First-principles data

r2SCAN+rVV10 run on Zn_Al at the 180° (10-10) domain wall in wurtzite AlN, zigzag IDB* wall, defect charge q = -1, A_wall = 185 Å² per defect (remark: not checked against measurements; uncorrected for its images' field, which can attract the wall) finished: domain-wall binding energy of the defect (positive = bound) = 0.049 eV, magnitude of the defect energy difference between the two domains = 0.000 eV
LDA on r2SCAN+rVV10 geometries run on Fe_Zn at the 180° (21-30) domain wall in wurtzite ZnO, IDB*, kink density 1 per 2.5 cells, wall displacement via kink migration, charge +1, wall coverage one defect per 89 Å² (remark: not checked against measurements; uncorrected for its images' field, which can attract the wall) finished: domain-wall binding energy of the defect (positive = bound) = 0.080 eV, magnitude of the defect energy difference between the two domains = 0.000 eV
PBEsol on r2SCAN+rVV10 geometries run on Mn_Ti–V_O defect dipole at a (100) 180° ferroelectric domain wall in tetragonal BaTiO3, a and b fixed at SrTiO3, charge 0, defect at non-polar parent-cell positions (0.5, 0.5, 0.5) and (0.5, 0.5, 0), wall coverage one defect per 65 Å² (remark: not checked against measurements; one structure has almost no gap; the spin state differs between the structures; the defect partly reverses its neighbours) finished: domain-wall binding energy of the defect (positive = bound) = 0.047 eV, magnitude of the defect energy difference between the two domains = 0.003 eV
LDA on r2SCAN+rVV10 geometries run on Ga substituting for Ti at the head-to-tail 90° (101) domain wall in tetragonal PbTiO3, q = -1, defect site (0.5, 0.5, 0.5) in the nonpolar parent cell, 89 Å² of wall per defect (remark: not checked against measurements; the periodic cell distorts the wall's potential step; uncorrected for its images' field, which can attract the wall) finished: domain-wall binding energy of the defect (positive = bound) = 0.089 eV, magnitude of the defect energy difference between the two domains = 0.003 eV